crystal & space group & case & theory & remark & result \\
\hline
CsRbPdSi$_{2}$ & P3m1, no. 156 & - & vdW-DF-C09 & - & direction-averaged hole mass m$_{h}$ (harmonic mean) 0.697 m0; arithmetic mean of the Voigt and Reuss shear moduli 7.18 GPa; modulus of elasticity (Hill average) 19.38 GPa; C$_{11}$ 20.83 GPa; C$_{12}$ 15.06 GPa \\
RuCo2IrRh2Al6 & Pmm2 & - & HSE06 & - & DOS within ~0.4 eV of E$_{F}$ 0.134 states/eV per atom \\
NiPd$_{2}$CuSn$_{4}$ & C2/m, no. 12 & -1.2% [001] uniaxial strain & PET-MAD-S 1.6 (machine-learned potential) & - & mean atomic volume 18.9 Å^3/atom \\
Mn$_{4}$PAs$_{3}$ & Pm, no. 6 & - & MACE-MPA-0 (machine-learned potential) & without LO-TO splitting & highest phonon wavenumber at q = 0 (without LO–TO splitting) 323 cm-1 \\
Hf$_{6}$SiGe$_{5}$ & C2, no. 5 & - & GAM & - & DOS within ~0.4 eV of E$_{F}$ 0.316 states/eV per atom \\
Hf2ZrSn2S10 & P-3m1 & - & HSE06+D3(BJ) & doubtful: it includes the strain energy of another functional's geometry & E$_{f}$ -1.35 eV per atom \\
cubic perovskite BaVO$_{3}$ & - & - & WC & - & DOS within ~0.2 eV of E$_{F}$ 0.345 states/eV per atom \\
GdCoIn$_{5}$ & P4/mmm, no. 123 & - & PET-OMat-S (machine-learned potential) & - & arithmetic mean of the Voigt and Reuss shear moduli 38.58 GPa; modulus of elasticity (Hill average) 96.69 GPa; C$_{11}$ 116.1 GPa; C$_{12}$ 32.06 GPa; C$_{13}$ 43.43 GPa; C$_{33}$ 118.4 GPa \\